Calculated properties

According to r2SCAN+D4, C6N6O3 (P21) (at 6 GPa) has a calculated minimum direct energy gap of 2.937 eV.